Calculated properties

Q: What does DFT (PBEsol) give for Ca substituting for Ag in Ag2Cr2O7 (space group C2/m) (1 in 6)?
A: The total magnetic moment per cell is 1 μ_B and the largest atomic spin magnetic moment is 0.168 μ_B.

Q: What does r2SCAN+rVV10 give for the Na<sub>Mo</sub> defect in 2H-MoS<sub>2</sub> (space group No. 194) (1/18 substitution) (remark: doubtful: the moment doesn't fit the electron count, so bands are partly filled on this k-mesh)?
A: The total magnetic moment per cell is 1.121 μ_B and the largest atomic spin magnetic moment is 0.145 μ_B.

Task: estimate the DFT (PBEsol) result for the Se<sub>B</sub> defect in low-pressure BMg<sub>3</sub>N<sub>3</sub> (dopant: Se, 12.5%).
Answer: total magnetic moment per cell 1 μ_B and largest atomic spin magnetic moment 0.171 μ_B

Task: estimate the MS0 result for the Mn<sub>Te</sub> defect in β-O<sub>3</sub>Te (dopant: Mn, 25%).
Answer: total magnetic moment per cell 1 μ_B and largest atomic spin magnetic moment 2.249 μ_B

Q: What does DFT (PBEsol) give for the Te<sub>Zn</sub> defect in chalcopyrite As<sub>2</sub>SnZn (1/8 substitution) (remark: doubtful)?
A: The total magnetic moment per cell is 0.217 μ_B and the largest atomic spin magnetic moment is 0.053 μ_B.

Task: estimate the DFT (PBEsol) result for Co substituting for Ru in Y3RuO7 (space group C2221) (1 in 4) (remark: not the ground state; doubtful: the moment doesn't fit the electron count, so bands are partly filled on this k-mesh).
Answer: total magnetic moment per cell 9.108 μ_B and largest atomic spin magnetic moment 1.471 μ_B

Task: estimate the DFT (r2SCAN) result for P at the Ni position in NiBaO3 (space group P63mc, no. 186) (16.7% P-doped).
Answer: total magnetic moment per cell 1 μ_B

Q: What does DFT (r2SCAN) give for the Mn<sub>V</sub> defect in orthorhombic MgO<sub>3</sub>V (space group No. 63) (1/8 substitution)?
A: The total magnetic moment per cell is 10 μ_B and the largest atomic spin magnetic moment is 3.110 μ_B.

Q: What does r2SCAN+rVV10 give for Cu substituting for Si in beta-Sr2SiO4 (space group P21/c) (1 in 4)?
A: The total magnetic moment per cell is 3 μ_B and the largest atomic spin magnetic moment is 1.049 μ_B.

Q: What does r2SCAN+rVV10 give for the Rb<sub>Ba</sub> defect (5-fold site) in tetragonal Ba<sub>2</sub>FO<sub>3</sub>Y (space group No. 129) (1/8 substitution) (remark: doubtful: the moment doesn't fit the electron count, so bands are partly filled on this k-mesh)?
A: The total magnetic moment per cell is 0.878 μ_B and the largest atomic spin magnetic moment is 0.180 μ_B.

Q: What does DFT (PBEsol) give for the V<sub>Cr</sub><sup>0</sup> defect in monoclinic Cr<sub>2</sub>K<sub>2</sub>O<sub>7</sub> (space group No. 15) (44 atoms per supercell) (remark: doubtful: the cell isn't fully relaxed)?
A: The total magnetic moment per cell is 6 μ_B and the largest atomic spin magnetic moment is 1.654 μ_B.

Q: What does DFT (LDA) give for the Se<sub>Bi</sub> defect in hexagonal BiK<sub>3</sub> (space group No. 194) (1/6 substitution) (remark: doubtful)?
A: The total magnetic moment per cell is 0.003 μ_B and the largest atomic spin magnetic moment is 0.000 μ_B.

Q: What does DFT (PBEsol) give for neutral antisite Sc on the Na sublattice (site 2 of 2) in Na2LiScCl6 (space group R3) (40-atom cell)?
A: The total magnetic moment per cell is 2 μ_B and the largest atomic spin magnetic moment is 0.537 μ_B.

Q: What does DFT (LDA) give for the Sb<sub>Ti</sub> defect in orthorhombic AgS<sub>4</sub>ScTi (space group No. 74) (1/4 substitution) (remark: doubtful)?
A: The total magnetic moment per cell is 0.005 μ_B and the largest atomic spin magnetic moment is 0.000 μ_B.

Q: What does DFT (LDA) give for a neutral B vacancy (site 1 of 2) in Ga2BP3 (space group P3m1) (48-atom cell) (remark: doubtful: the moment doesn't fit the electron count, so bands are partly filled on this k-mesh)?
A: The total magnetic moment per cell is 0.536 μ_B and the largest atomic spin magnetic moment is 0.046 μ_B.

Task: estimate the MS-PBEl result for the V<sub>Ta</sub><sup>0</sup> defect in rhombohedral KLi<sub>6</sub>O<sub>6</sub>Ta (space group No. 166) (56 atoms per supercell).
Answer: total magnetic moment per cell 5 μ_B and largest atomic spin magnetic moment 0.616 μ_B

Task: estimate the DFT (r2SCAN) result for the V<sub>Sb</sub><sup>0</sup> defect in orthorhombic K<sub>2</sub>LiSb (space group No. 63) (32 atoms per supercell).
Answer: total magnetic moment per cell 1 μ_B and largest atomic spin magnetic moment 0.058 μ_B

Q: What does hybrid DFT (HSE06) give for the Ag<sub>i</sub><sup>0</sup> defect in rhombohedral AgCa<sub>2</sub>Cl<sub>6</sub>Li (space group No. 146) (30 atoms per supercell) (remark: doubtful)?
A: The total magnetic moment per cell is 0.500 μ_B and the largest atomic spin magnetic moment is 0.150 μ_B.

Q: What does BEEF-vdW give for nickel-site silicon (Si(Ni)) in BaNiO2 (space group Cmcm, orthorhombic) (1 of 8 replaced)?
A: The total magnetic moment per cell is 2 μ_B and the largest atomic spin magnetic moment is 0.820 μ_B.

Q: What does r2SCAN+rVV10 give for the Br<sub>Se</sub> defect (next to 2 Ag, 3 Ca and 1 Y) in monoclinic AgCa<sub>2</sub>Se<sub>4</sub>Y (space group No. 10) (1/16 substitution) (remark: doubtful: the moment doesn't fit the electron count, so bands are partly filled on this k-mesh)?
A: The total magnetic moment per cell is 0.535 μ_B and the largest atomic spin magnetic moment is 0.053 μ_B.

Q: What does DFT (LDA) give for the Mn<sub>Ge</sub> defect (site 2 of 2) in trigonal Ge<sub>3</sub>N<sub>4</sub> (space group No. 159) (1/12 substitution)?
A: The total magnetic moment per cell is 3 μ_B and the largest atomic spin magnetic moment is 2.752 μ_B.

Q: What does DD-RSH-CAM give for the Ca<sub>i</sub><sup>0</sup> defect in trigonal AsCaMg<sub>2</sub>P (space group No. 156) (30 atoms per supercell) (remark: doubtful)?
A: The total magnetic moment per cell is 0.500 μ_B and the largest atomic spin magnetic moment is 0.018 μ_B.

Q: What does DFT (r2SCAN) give for the La<sub>Ca</sub> defect in rhombohedral CaIPSr (space group No. 160) (1/7 substitution) (remark: doubtful)?
A: The total magnetic moment per cell is 0.272 μ_B and the largest atomic spin magnetic moment is 0.028 μ_B.

Q: What does DFT (r2SCAN) give for the P<sub>O</sub> defect in tetragonal CaO<sub>4</sub>Sc<sub>2</sub> (space group No. 141) (1/16 substitution)?
A: The total magnetic moment per cell is 1 μ_B and the largest atomic spin magnetic moment is 0.327 μ_B.